Simulation summary

Calculations on C-site Te in 4H-SiC (polytype 4H, cubic (k) C lattice site, charge state 0) with HSE06 (partly with r2SCAN force constants) + T-matrix (remark: not checked against measurements; from a small supercell, whose images affect the defect strongly) yield a resonant phonon-scattering frequency of 4.0 THz.
Calculations on the Al interstitial in C [Fd-3m, No. 227] (charge state -1) with r2SCAN + T-matrix (remark: not checked against measurements) yield a resonant phonon-scattering frequency of 9.9 THz.